{"compound": "lanthanum trialuminide", "system": "(0001)-oriented film, about 9 Å thick, with Au for the outermost Al", "method": "GGA-PBEsol", "mean nearest-neighbor separation [angstrom]": 2.804, "distance between the outermost atomic planes [angstrom]": 7.102, "nearest-neighbour distance from a substitution site to the rest of the slab [angstrom]": 2.702}
{"compound": "lutetium trifluoride(10-10) surface", "space_group": "No. 164", "system": "6.6 Å film", "method": "HSE06@PBE", "ionization potential [eV]": 11.40}
{"compound": "ordered W0.75Mo0.25B2", "space_group": "No. 156", "system": "neutral v_Mo defect, 48-atom cell", "method": "GGA-PBEsol", "avg. 1NN radial relaxation around the defect (+ outward, − inward) [angstrom]": -0.046, "largest displacement of a host atom [angstrom]": 0.084}
{"compound": "cadmium zinc telluride (CdZn2Te3)", "space_group": "No. 156", "system": "(11-20) facet, 8.7 Å film", "method": "PBE0@PBE", "calculated band gap Eg [eV]": 3.27}
{"compound": "BiSbSe3", "space_group": "R3m", "system": "sheet, 2 layers", "method": "PBE+D3(BJ)", "mean nearest-neighbor separation [angstrom]": 2.862, "distance between the outermost atomic planes [angstrom]": 16.43, "mean interlayer d-spacing [angstrom]": 9.474}
{"compound": "ordered FeSe0.5Te0.5", "space_group": "No. 187", "method": "PET-OMat-S (machine-learned potential)", "elastic stiffness constant C44 [GPa]": 13.14}
{"compound": "zinc(II) selenide", "system": "(10-10)-oriented film, about 10 Å thick, with Te for the outermost Se", "method": "PBE0@PBE", "electron affinity [eV]": 3.21}
{"compound": "ordered In0.5Al0.5P0.5As0.5(11-20) surface", "space_group": "No. 160", "system": "4.1 Å film", "method": "DFT-LDA", "electron affinity [eV]": 3.86}
{"compound": "sodium nitrite(0 1 0) surface", "space_group": "No. 44", "system": "8.2 Å film", "experiment": "bulk NaNO2 (Imm2): optical gap 3.14 eV (293 K)", "method": "r²SCAN", "calculated band gap Eg [eV]": 2.15}
{"compound": "gallium aluminum arsenide (GaAl5As6)", "space_group": "No. 156", "method": "RPBE", "calculated width of the largest electronic gap close to EF [eV]": 1.262, "calculated energy of the lowest unoccupied state relative to the highest occupied state [eV]": 1.262}
{"compound": "ordered Si0.75Ge0.25", "space_group": "No. 115", "method": "CHGNet 0.3.0 (machine-learned potential)", "cell volume per atom [Å^3/atom]": 21.2}
{"compound": "InGa3Al2N6", "space_group": "Cm", "system": "neutral Al vacancy (site 1 of 2), 36-atom cell, from the pure elements", "method": "MACE-MPA-0+D3(BJ) (machine-learned potential)", "ΔEf [eV]": 8.19}